{"compound": "Pt(acac)2/purge/CH3CH2I/purge/H2/purge recipe for thermal ALD of Pt on Pt(111)", "system": "doses: 10 Pa for 2 s then 100 Pa for 10 s then 100 Pa for 10 s, with 5 s purges, acac: acetylacetonate", "method": "a mean-field microkinetic model on RPBE//rev-vdW-DF2 (worse than guessing on published processes)", "remark": "this model missed its lab check; the model has no sink for the precursor's carbon, so any that stays limits growth; no growth of Pt, with solid C favoured; that may be false, as this functional puts deposition too far uphill", "net Pt atom uptake per ALD cycle at 200 °C [atoms/nm²]": 0.00, "net Pt atom uptake per ALD cycle at 300 °C [atoms/nm²]": 0.00}